Computed values

YSc2SbTe3 [P2_1/m] by r²SCAN+rVV10 → bulk modulus K 46 GPa
Zn2P2Se6 [C2/m] by HSE06+D3 → formation energy per atom -0.39 eV per atom
Ca4PtGa3 [Pmm2] by r²SCAN → bulk modulus K 43 GPa
La7Ag8ScO16 [P-1] by r²SCANh → calculated band gap 3.88 eV
Zr6Tl2O [Fm-3m] by r²SCAN → volume 20.3 A^3/atom
K3Ag3As2 [R-3m] by r²SCAN+rVV10 → Eb (hydrogenic donor) 38.6 meV, hydrogenic donor radius 15.0 Å, static dielectric constant for point-charge screening 11.8
MnVO4 [Cmcm] by r²SCAN+U → volume 12.0 A^3/atom
Y4ZrN5 [I4/m] by DFT-LDA → volume 13.4 A^3/atom
CaSiSbP [I2_12_12_1] by DD-r²SCANH with spin-orbit coupling → calculated band gap 1.42 eV
Mg3Ag4Ga [R-3m] by r²SCAN → bulk modulus K 77 GPa
Sr8Bi5Br [I-4], point defect V_{Sr}^{×} by r²SCAN+rVV10 → vacancy-induced change in total magnetic moment 0.00 μB
ThTa2O7 [C2/m] by r²SCAN → calculated smallest direct gap 3.22 eV
Ba2ZnP2 [Ibam] by r²SCAN+rVV10 → volume 28.2 A^3/atom
L12 Pt3Cd by r²SCAN → bulk modulus K 210 GPa
Cd16MnSi15N32 [P1] by r²SCAN → formation energy per atom -0.68 eV per atom
Ta5Ge3B [P6_3/mcm] by r²SCAN → volume 15.1 A^3/atom